corundum (aluminum oxide), C–Ti complex (C_{Al}–Ti_{Al}) by PBE0 (remark: C_Al–Ti_Al(0) has rearranged away from the named sites) => (2+/0) transition level above the valence band 4.42 eV